Task: estimate the HSE result for strontium iron niobate(010) surface in P21/c (11.1-Å-thick slab) (remark: not the ground state).
Answer: electron affinity χ 3.5 eV

Task: estimate the r²SCAN result for the (010) surface of monoclinic wolframite-type CuWO4 in P2/c (11.0 Å film) (remark: not the ground state).
Answer: electron affinity χ 7.3 eV

Task: estimate the HSE result for a neutral vanadium vacancy defect in a sheet of CdI4V (36 atoms/cell).
Answer: electron affinity χ 5.0 eV

Q: What does GGA-PBEsol give for the (110) surface of BaCuAs in I41md (9.4 Å film)?
A: The electron affinity χ is 2.8 eV.

When HfO2 (phase not stated) is measured, the electron affinity is 2.7 eV.
Q: What does HSE give for the (101) surface of HfO2 in P42/nmc (11.7 Å film)?
A: The electron affinity χ is 1.8 eV.

Q: What does r²SCAN give for ordered GaP0.4Sb0.6(100) surface in Imm2 (8.3-Å-thick slab)?
A: The electron affinity χ is 4.0 eV.

Q: What does r²SCAN give for AuCl4K5(100) surface in C2/m (12.9-Å-thick slab)?
A: The electron affinity χ is 0.6 eV.

Task: estimate the LAK result for hafnium germanate(010) surface in Cmmm (13.3-Å-thick slab).
Answer: electron affinity χ 5.5 eV

Task: estimate the WC result for Al2CS(110) surface in I-42d (5.3-Å-thick slab).
Answer: electron affinity χ 4.2 eV

Task: estimate the PBEsol+D3(BJ) result for the (100) surface of KLi2As in Pmmn (8.9 Å film).
Answer: electron affinity χ 2.7 eV

Q: What does HSE give for germania(100) surface in Pnma (9.7-Å-thick slab)?
A: The electron affinity χ is 3.6 eV.

Q: What does GGA-PBEsol give for an ultrathin sheet of ordered In0.5Ga0.5Cl3?
A: The electron affinity χ is 4.0 eV.

Q: What does HSE06+D3(BJ) give for an ultrathin sheet of uranyl metaborate in C2 (2-layer-thick film)?
A: The electron affinity χ is 4.4 eV.

Task: estimate the rev-vdW-DF2 result for an ultrathin sheet of BiSSbTe2 in Cm (2-layer-thick film) (remark: doubtful).
Answer: electron affinity χ 4.3 eV

Q: What does HSE give for a sheet of TiS2I2?
A: The electron affinity χ is 4.7 eV.

Task: estimate the HSE result for INaO4(001) surface in C2/c (8.8-Å-thick slab).
Answer: electron affinity χ 5.5 eV